DFT results

Within PBEsol ΔSCF on r²SCAN geometries, the S-Cu pair (S(O)–Cu(i)) in baddeleyite-type hafnia (charge +1, on the O site with 3 Hf at 2.04 to 2.14 Å, atom: Cu with 4 O at 1.99 to 2.56 Å, 1 S at 2.20 Å and 3 Hf at 2.60 to 2.78 Å, part of the defect) (remark: such values missed their lab check, which had only other elements) is found to have a core-level Cu 2p binding-energy shift (relative to Cu on Hf's site at charge -3) of 3.17 eV.